Relaxed structures from a DFT study of interstitial O at the Σ11 (113)[1-10] symmetric tilt grain boundary in fluorite CoSi2

They can include metastable forms and reference structures, such as a clean host or a free molecule. Learned potentials proposed many of the starting structures, and made any amorphous part.

A periodic cell (Co60OSi120), relaxed in r2SCAN with the first 26 atoms held:
181
Lattice="9.3966 6.233 0 -5.638 6.233 0 0 0 24.167" pbc="T T T"
Si -1.751 3.025 0.036
Si 1.753 2.995 0.038
Si 3.632 9.229 0.038
Si 0.128 9.258 0.036
Si -3.774 4.719 1.103
Si 3.744 4.719 1.103
Si 0.012 4.784 1.135
Si 1.891 11.017 1.135
Si -1.89 6.442 1.382
Si 5.627 6.442 1.382
Si 0.009 0.153 1.489
Si 1.889 6.386 1.489
Si 1.903 6.186 22.574
Si 3.783 12.419 22.574
Si -1.891 6.326 22.694
Si 5.626 6.326 22.694
Co -0.003 2.228 22.853
Co 1.876 8.461 22.853
Si -3.765 4.527 23.04
Si 3.752 4.527 23.04
Si -0.001 4.692 23.037
Si 1.878 10.925 23.037
Co -3.831 6.83 24.094
Co 3.687 6.83 24.094
Co 0.06 6.886 24.142
Co 7.578 6.886 24.142
Co -1.869 4.114 2.044
Co 5.643 4.105 2.032
Co 1.867 4.044 2.065
Co 3.746 10.272 2.055
Si 1.89 1.762 2.296
Si -0.01 8.03 2.296
Si 3.759 7.996 2.299
Si 7.518 8.031 2.287
Si -0.011 3.493 3.302
Si 3.772 3.48 3.281
Si 1.864 9.71 3.295
Si 5.642 9.723 3.28
Co 0.001 1.202 3.47
Co -1.878 7.424 3.484
Co 1.865 7.427 3.49
Co 5.649 7.442 3.462
Si 5.646 5.196 4.049
Si 3.747 11.42 4.044
Si -1.874 5.183 4.077
Si 1.874 5.176 4.067
Si 3.764 6.866 4.708
Si -3.761 6.876 4.76
Si -0.004 6.861 4.76
Si 7.513 6.878 4.756
Co -3.787 4.631 5.259
Co 3.784 4.631 5.255
Co 1.874 10.862 5.272
Co 0.003 4.579 5.35
Si 0.003 2.256 5.491
Si 1.877 8.55 5.563
Si 5.645 8.541 5.56
Si -1.892 8.55 5.57
Si -1.965 4.055 6.406
Si 1.969 4.057 6.426
Si 3.747 10.248 6.434
Si 5.635 4.058 6.457
Co 3.763 7.925 6.725
Co 1.83 1.773 6.809
Co -0.014 8.007 6.756
Co 7.57 8.015 6.795
Si -3.751 5.709 7.281
Si 3.729 5.692 7.3
Si 7.515 5.71 7.277
Si 0.015 5.82 7.263
Co 0.007 3.436 7.659
Si -0.002 1.045 7.995
Si -1.878 7.397 7.974
Si 1.876 7.392 7.964
Si 5.637 7.395 7.954
Co -1.797 5.108 8.51
Co 5.604 5.166 8.532
Co 3.769 11.325 8.527
Co 1.808 5.1 8.561
Si 3.767 9.033 8.669
Si -1.978 2.847 8.801
Si 1.98 2.855 8.828
Si -0.013 9.11 8.756
Si -3.669 4.571 9.704
Si 1.793 10.798 9.678
Si 3.77 4.563 9.785
Si -0.024 4.623 9.919
Co -0.002 2.295 9.954
Co -1.867 8.467 10.018
Co 1.915 8.517 9.974
Co 5.594 8.496 10.006
Si 9.362 6.228 10.506
Si -1.871 6.142 10.605
Si 5.67 6.149 10.606
Si 1.863 6.184 10.604
Co 3.745 10.161 10.776
Si 1.872 1.452 10.904
Si 3.749 7.776 10.929
Si 7.508 7.869 10.945
Si 0.03 7.923 10.952
Co -3.856 5.52 12.004
Co 7.597 5.603 12.008
Si 0.349 3.299 12.068
Si 3.477 3.311 12.066
O 1.908 3.919 12.061
Co -0.065 5.814 12.059
Co 3.854 5.79 12.055
Si 5.544 9.432 12.119
Si 1.925 9.46 12.11
Si 1.868 1.406 13.171
Si -0.001 7.843 13.199
Si 3.764 7.774 13.239
Si 7.539 7.78 13.171
Si -1.892 6.082 13.488
Si 1.862 6.132 13.509
Si 5.69 6.085 13.498
Si 3.748 12.327 13.56
Co 0.014 2.21 14.098
Co -1.904 8.426 14.102
Co 5.653 8.399 14.136
Co 1.894 8.449 14.151
Si -0.018 4.51 14.316
Si 3.783 4.504 14.322
Si -3.752 4.464 14.357
Si 1.882 10.728 14.365
Si 1.878 2.786 15.336
Si -1.861 2.782 15.35
Si -0.019 9.014 15.362
Si 3.779 9.004 15.388
Co -1.884 5.06 15.536
Co 1.883 5.061 15.527
Co 5.642 5.056 15.544
Co 3.769 11.282 15.564
Si 0.005 1.076 16.109
Si -1.878 7.309 16.113
Si 1.881 7.303 16.13
Si 5.639 7.299 16.143
Si -3.751 5.605 16.828
Si 0 5.614 16.785
Si 3.761 5.599 16.813
Si 7.522 5.614 16.809
Co 1.882 1.632 17.321
Co -0.001 7.863 17.334
Co 7.525 7.866 17.329
Co 3.761 7.852 17.353
Si -1.884 3.942 17.624
Si 1.885 3.94 17.61
Si 5.635 3.939 17.632
Si 3.767 10.163 17.64
Si 0.006 2.202 18.506
Si -1.88 8.427 18.517
Si 1.878 8.432 18.516
Si 5.647 8.427 18.525
Co -3.755 4.493 18.849
Co 0.004 4.513 18.797
Co 3.759 4.493 18.842
Co 1.883 10.742 18.81
Si 3.753 6.746 19.339
Si -3.765 6.752 19.32
Si 0.006 6.754 19.326
Si 7.528 6.754 19.325
Si -1.869 5.06 20.035
Si 1.875 5.059 20.03
Si 5.644 5.059 20.036
Si 3.757 11.294 20.038
Co 0.004 1.079 20.586
Co -1.879 7.297 20.585
Co 1.878 7.305 20.591
Co 5.644 7.295 20.589
Si -0.005 3.395 20.751
Si 3.763 3.355 20.818
Si 1.873 9.624 20.759
Si 5.645 9.587 20.822
Si 1.952 1.625 21.765
Si -0.08 7.881 21.779
Si 3.832 7.859 21.764
Si 7.44 7.881 21.782
Co 1.849 3.911 22.079
Co -1.853 3.963 22.094
Co 5.662 3.961 22.093
Co 3.73 10.143 22.081

A slab (Co60OSi120, net moment 0.7 μB), relaxed in r2SCAN with the first 26 atoms held:
181
Lattice="9.3966 6.233 0 -5.638 6.233 0 0 0 36.9" pbc="T T F"
Si 1.898 6.158 16.86
Si 3.777 12.391 16.86
Si -1.894 6.297 16.988
Si 5.623 6.297 16.988
Co -0.006 2.196 17.152
Co 1.874 8.429 17.152
Si -3.769 4.502 17.34
Si 3.748 4.502 17.34
Si -0.004 4.662 17.339
Si 1.875 10.895 17.339
Co -3.834 6.801 18.39
Co 3.683 6.801 18.39
Co 0.057 6.857 18.439
Co 7.574 6.857 18.439
Si -1.757 2.994 18.504
Si 1.75 2.966 18.503
Si 0.123 9.226 18.504
Si 3.63 9.199 18.503
Si -3.775 4.689 19.567
Si 3.742 4.689 19.567
Si 0.009 4.753 19.599
Si 1.889 10.986 19.599
Si -1.894 6.41 19.857
Si 5.624 6.41 19.857
Si 0.006 0.122 19.954
Si 1.886 6.355 19.954
Si -0.046 3.307 6.503
Si 1.833 9.541 6.503
Co 0.043 5.592 6.836
Co 7.561 5.592 6.836
Si 0.107 7.899 7.226
Si 7.625 7.9 7.226
Si 1.734 1.737 7.259
Si 3.613 7.97 7.259
Si -1.783 6.136 7.973
Si 5.735 6.137 7.973
Si -5.604 6.227 7.971
Si 1.913 6.227 7.971
Co -1.922 8.364 8.244
Co 5.595 8.365 8.243
Co -0.018 2.236 8.615
Co 1.861 8.469 8.615
Si -3.781 4.382 8.699
Si 3.736 4.382 8.7
Si 0.026 4.477 8.771
Si 1.905 10.71 8.771
Si -1.976 2.722 9.588
Si 1.93 2.734 9.624
Si -0.096 8.955 9.589
Si 3.809 8.967 9.624
Co -1.923 5.003 9.906
Co 1.917 5.003 9.947
Co 5.594 5.003 9.905
Co 3.797 11.236 9.946
Si -1.896 7.275 10.335
Si 5.621 7.275 10.335
Si -0.006 0.995 10.457
Si 1.873 7.228 10.457
Si -0.017 5.57 11.121
Si 7.501 5.571 11.121
Si -3.75 5.571 11.176
Si 3.767 5.571 11.177
Co 1.9 1.592 11.617
Co -0.039 7.818 11.599
Co 3.779 7.825 11.616
Co 7.478 7.818 11.599
Si -1.896 3.873 11.956
Si 1.89 3.879 11.967
Si 5.622 3.873 11.955
Si 3.769 10.113 11.967
Si -0.014 2.16 12.794
Si -1.883 8.397 12.834
Si 1.866 8.393 12.794
Si 5.634 8.397 12.834
Co -0.008 4.466 13.111
Co 1.871 10.699 13.11
Co -3.758 4.452 13.177
Co 3.759 4.452 13.177
Si -3.767 6.714 13.621
Si 0 6.715 13.613
Si 3.751 6.714 13.621
Si 7.517 6.715 13.613
Si -1.876 5.024 14.346
Si 1.865 5.026 14.338
Si 5.642 5.024 14.347
Si 3.744 11.258 14.339
Co -0.007 1.048 14.874
Co -1.88 7.261 14.885
Co 1.873 7.281 14.875
Co 5.638 7.261 14.885
Si 3.762 3.314 15.136
Si -0.011 3.357 15.059
Si 5.642 9.548 15.136
Si 1.869 9.591 15.059
Si 1.946 1.595 16.057
Si 3.825 7.828 16.057
Si 7.436 7.849 16.075
Si -0.081 7.851 16.075
Co -1.856 3.929 16.401
Co 1.845 3.88 16.382
Co 5.661 3.929 16.4
Co 3.724 10.113 16.381
Co 1.867 4.016 20.526
Co -1.873 4.083 20.506
Co 5.642 4.077 20.496
Co 3.745 10.247 20.516
Si 1.885 1.734 20.76
Si -0.011 8.003 20.76
Si 3.756 7.972 20.765
Si 7.513 8.002 20.753
Si -0.013 3.461 21.749
Si 3.772 3.458 21.742
Si 5.636 9.699 21.742
Si 1.865 9.688 21.755
Co -0.002 1.174 21.934
Co 5.643 7.423 21.937
Co -1.881 7.407 21.956
Co 1.866 7.407 21.956
Si -1.883 5.166 22.522
Si 1.875 5.16 22.516
Si 5.646 5.18 22.505
Si 3.739 11.398 22.501
Si -3.765 6.859 23.227
Si -0.001 6.85 23.231
Si 3.76 6.856 23.191
Si 7.511 6.861 23.229
Co -3.797 4.613 23.711
Co 3.789 4.618 23.709
Co 1.872 10.846 23.725
Co 0.001 4.557 23.769
Si -0.004 2.245 23.946
Si -1.894 8.54 24.035
Si 1.875 8.543 24.015
Si 5.629 8.527 24.032
Si -1.965 4.025 24.823
Si 1.964 4.023 24.839
Si 5.642 4.063 24.912
Si 3.738 10.238 24.892
Co 3.734 7.925 25.216
Co 0 8.027 25.235
Co 1.813 1.764 25.279
Co 7.577 8.006 25.257
Si 0.026 5.837 25.644
Si -3.769 5.718 25.707
Si 3.747 5.696 25.731
Si 7.532 5.724 25.714
Co 0.001 3.437 26.091
Si -1.896 7.377 26.4
Si 5.636 7.405 26.422
Si -0.008 1.063 26.528
Si 1.863 7.398 26.495
Co -1.761 5.115 26.837
Co 1.784 5.089 26.888
Co 5.659 5.174 26.974
Co 3.741 11.32 26.96
Si 3.691 9.034 27.173
Si 0.046 9.116 27.245
Si -1.955 2.848 27.286
Si 1.905 2.832 27.359
Si -3.658 4.629 27.996
Si 3.729 4.54 28.053
Si 1.828 10.748 28.144
Co 5.545 8.62 28.334
Si -0.002 4.584 28.375
Co -1.84 8.48 28.363
Co -0.067 2.284 28.474
Co 1.892 8.496 28.57
Si -1.828 6.243 28.921
Si 1.93 6.228 28.864
Si 5.658 6.382 28.933
Si 0.019 0.074 29.003
Co 3.795 10.199 29.245
Si 1.913 1.69 29.618
Si 7.403 8.02 29.6
Si -0.041 8.132 29.586
Si 3.801 7.925 29.694
Co -3.727 5.648 29.938
Co 3.797 5.678 30.002
Si 3.755 3.463 30.377
Si 5.841 9.705 30.402
O 2.404 2.622 30.932
